r²SCAN run on tetragonal RhPtCd₂H₂ in P4/mmm finished: volume = 12 Å³ per atom
r²SCAN run on tetragonal SrAg₂SiS₄ in I4̄2m finished: volume = 22 Å³ per atom
r2SCAN+rVV10 run on tetragonal LiBaN in I4/mmm finished: volume = 21 Å³ per atom
r2SCAN+U run on orthorhombic Li₂VOF₄ in Cmcm finished: volume = 11 Å³ per atom
r2SCAN+D4 run on P2BrCl7 in Cm finished: volume = 29 Å³ per atom
r2SCAN+U run on cubic VCl₂ in Fd3̄m finished: volume = 22 Å³ per atom
r2SCAN+rVV10 run on HgCd2AsAt3 in Pmm2 finished: volume = 38 Å³ per atom
r2SCAN+rVV10 run on trigonal InPBr in P3̄m1 finished: volume = 30 Å³ per atom